- V3Ni9Cu4 [#11]: r2SCAN total magnetic moment per atom 0.00 μB per atom
- Bi2SiS4 [Ccce], neutral Bi vacancy: r²SCAN+rVV10 net magnetic moment of the vacancy supercell relative to the pristine supercell 0.00 μ_B
- AgGa6Br6Cl5 [#1]: r²SCAN+rVV10 total magnetic moment per atom 0.00 μB per atom
- SrPbS2 [#166]: r²SCAN+rVV10 shear elastic modulus 33 GPa, Young's modulus of elasticity 83 GPa